Computed values

VMo2Te4Se2 (space group #156) by r²SCAN+rVV10 => theoretical band gap in the presence of spin-orbit coupling 0.00 eV